First-principles data

Compound  Space group  Method  Result
Mg<sub>2</sub>Mn<sub>3</sub>AlS<sub>8</sub>  C2/m, #12  HSE06  calculated VBM–CBM gap 0.00 eV
CaEu<sub>2</sub>Po<sub>3</sub>  P-3m1, #164  r²SCAN+rVV10  Eu-site μ<sub>spin</sub> magnitude (incl. SOC) 6.89 μB; total spin moment M<sub>spin</sub> with spin–orbit coupling (SOC) 13.97 μB per formula unit
HfTiSbAs  P-3m1  r2SCAN  DOS at E<sub>F</sub> with SOC 0.32 per eV per atom
TaIrAl<sub>2</sub>  P4/mmm, #123  r2SCAN  C<sub>abs</sub>/V of a small sphere in water (400–700 nm) 13 μm²/μm³; C<sub>abs</sub>/V of a small sphere in water (700–1350 nm) 4.9 μm²/μm³